{"compound": "hexagonal InK₆Te₄Cl", "space_group": "P6₃mc", "method": "r²SCAN+rVV10", "highest phonon frequency [cm-1]": 189, "highest longitudinal phonon frequency at gamma [cm-1]": 189, "mean phonon frequency [cm-1]": 98, "Debye temperature of the mean phonon frequency [K]": 188, "widest phonon gap [cm-1]": 0, "zero point energy [meV/atom]": 18.2}
{"compound": "Magnéli phase V₅O₉", "space_group": "P-1", "method": "r²SCAN+U", "remark": "may be too low, without LO-TO splitting", "highest phonon frequency [cm-1]": 735}